Calculated properties

formula  symmetry  functional  result
rhombohedral nickel subsulphide  -  r2SCAN  Drude plasma energy ħΩ_p 3.19 eV; √⟨v_F²⟩ 3.54 ×10⁵ m/s; ρ·λ 18.2 ×10⁻¹⁶ Ω m²; min. plasma freq. 3.16 eV; plasma frequency along the direction where it is highest 3.24 eV; product of bulk resistivity and mean free path (ρ0λ) along the optimal axis 17.7 ×10⁻¹⁶ Ω m²
rhombohedral K3Mn2O8  R-3m, rhombohedral  r2SCAN+U  Drude plasma energy ħΩ_p 0.44 eV; √⟨v_F²⟩ 0.66 ×10⁵ m/s; ρ·λ 174 ×10⁻¹⁶ Ω m²; min. plasma freq. 0.40 eV; plasma frequency along the direction where it is highest 0.52 eV; product of bulk resistivity and mean free path (ρ0λ) along the optimal axis 137 ×10⁻¹⁶ Ω m²
Sc2MoMn3  C2/m  r2SCAN  Drude plasma energy ħΩ_p 1.71 eV; √⟨v_F²⟩ 1.45 ×10⁵ m/s; ρ·λ 27.3 ×10⁻¹⁶ Ω m²; min. plasma freq. 1.37 eV; plasma frequency along the direction where it is highest 1.93 eV; product of bulk resistivity and mean free path (ρ0λ) along the optimal axis 22.8 ×10⁻¹⁶ Ω m²
monoclinic Ca2Co3Ga9  C2/c, monoclinic  r2SCAN  Drude plasma energy ħΩ_p 2.86 eV; √⟨v_F²⟩ 3.53 ×10⁵ m/s; ρ·λ 23.5 ×10⁻¹⁶ Ω m²; min. plasma freq. 1.59 eV; plasma frequency along the direction where it is highest 3.47 eV; product of bulk resistivity and mean free path (ρ0λ) along the optimal axis 17.2 ×10⁻¹⁶ Ω m²
β-Ti3Au  Pm-3n  r2SCAN  Drude plasma energy ħΩ_p 2.62 eV; √⟨v_F²⟩ 2.24 ×10⁵ m/s; ρ·λ 17.1 ×10⁻¹⁶ Ω m²
SnSbSe3  P21/m  r2SCAN+rVV10  Drude plasma energy ħΩ_p 2.55 eV; √⟨v_F²⟩ 3.66 ×10⁵ m/s; ρ·λ 30.3 ×10⁻¹⁶ Ω m²; min. plasma freq. 2.41 eV; plasma frequency along the direction where it is highest 2.67 eV; product of bulk resistivity and mean free path (ρ0λ) along the optimal axis 29.0 ×10⁻¹⁶ Ω m²
monoclinic Ca3Zn2Sb4  C2/m, monoclinic  r2SCAN+rVV10  Drude plasma energy ħΩ_p 2.58 eV; √⟨v_F²⟩ 4.06 ×10⁵ m/s; ρ·λ 32.5 ×10⁻¹⁶ Ω m²; min. plasma freq. 0.83 eV; plasma frequency along the direction where it is highest 3.25 eV; product of bulk resistivity and mean free path (ρ0λ) along the optimal axis 21.4 ×10⁻¹⁶ Ω m²
orthorhombic Mg7Rh2Sn2  Immm, orthorhombic  r2SCAN  Drude plasma energy ħΩ_p 4.89 eV; √⟨v_F²⟩ 7.47 ×10⁵ m/s; ρ·λ 16.2 ×10⁻¹⁶ Ω m²; min. plasma freq. 4.44 eV; plasma frequency along the direction where it is highest 5.25 eV; product of bulk resistivity and mean free path (ρ0λ) along the optimal axis 13.9 ×10⁻¹⁶ Ω m²
tetragonal CrRu5Si4  P4/mmm, tetragonal  r2SCAN  Drude plasma energy ħΩ_p 4.31 eV; √⟨v_F²⟩ 5.58 ×10⁵ m/s; ρ·λ 17.1 ×10⁻¹⁶ Ω m²; min. plasma freq. 2.84 eV; plasma frequency along the direction where it is highest 4.88 eV; product of bulk resistivity and mean free path (ρ0λ) along the optimal axis 13.5 ×10⁻¹⁶ Ω m²
Zr4Pd3Pt  Pm  r2SCAN  Drude plasma energy ħΩ_p 2.92 eV; √⟨v_F²⟩ 2.97 ×10⁵ m/s; ρ·λ 18.5 ×10⁻¹⁶ Ω m²; min. plasma freq. 2.61 eV; plasma frequency along the direction where it is highest 3.26 eV; product of bulk resistivity and mean free path (ρ0λ) along the optimal axis 15.2 ×10⁻¹⁶ Ω m²
hexagonal Ta4GaC2As  P-6m2, hexagonal  r2SCAN  Drude plasma energy ħΩ_p 4.65 eV; √⟨v_F²⟩ 6.53 ×10⁵ m/s; ρ·λ 15.6 ×10⁻¹⁶ Ω m²; min. plasma freq. 2.51 eV; plasma frequency along the direction where it is highest 5.41 eV; product of bulk resistivity and mean free path (ρ0λ) along the optimal axis 11.7 ×10⁻¹⁶ Ω m²
monoclinic Zr4PTe4  C2/m, monoclinic  r2SCAN+rVV10  Drude plasma energy ħΩ_p 2.15 eV; √⟨v_F²⟩ 3.79 ×10⁵ m/s; ρ·λ 46.0 ×10⁻¹⁶ Ω m²; min. plasma freq. 0.74 eV; plasma frequency along the direction where it is highest 3.48 eV; product of bulk resistivity and mean free path (ρ0λ) along the optimal axis 19.6 ×10⁻¹⁶ Ω m²
tetragonal CaPd7Sb2  I4/mmm, tetragonal  r2SCAN  Drude plasma energy ħΩ_p 4.34 eV; √⟨v_F²⟩ 6.36 ×10⁵ m/s; ρ·λ 19.0 ×10⁻¹⁶ Ω m²; min. plasma freq. 4.23 eV; plasma frequency along the direction where it is highest 4.56 eV; product of bulk resistivity and mean free path (ρ0λ) along the optimal axis 18.2 ×10⁻¹⁶ Ω m²
Ni7P3  R-3  r2SCAN  Drude plasma energy ħΩ_p 2.68 eV; √⟨v_F²⟩ 2.66 ×10⁵ m/s; ρ·λ 19.4 ×10⁻¹⁶ Ω m²; min. plasma freq. 2.59 eV; plasma frequency along the direction where it is highest 2.86 eV; product of bulk resistivity and mean free path (ρ0λ) along the optimal axis 17.4 ×10⁻¹⁶ Ω m²
tetragonal TiIr2Pd  P4/mmm, tetragonal  r2SCAN  Drude plasma energy ħΩ_p 5.44 eV; √⟨v_F²⟩ 5.77 ×10⁵ m/s; ρ·λ 10.1 ×10⁻¹⁶ Ω m²; min. plasma freq. 4.78 eV; plasma frequency along the direction where it is highest 5.74 eV; product of bulk resistivity and mean free path (ρ0λ) along the optimal axis 9.13 ×10⁻¹⁶ Ω m²
triclinic Pd8CuAu3  P1, triclinic  r2SCAN  Drude plasma energy ħΩ_p 4.38 eV; √⟨v_F²⟩ 3.25 ×10⁵ m/s; ρ·λ 11.4 ×10⁻¹⁶ Ω m²; min. plasma freq. 3.98 eV; plasma frequency along the direction where it is highest 4.84 eV; product of bulk resistivity and mean free path (ρ0λ) along the optimal axis 9.65 ×10⁻¹⁶ Ω m²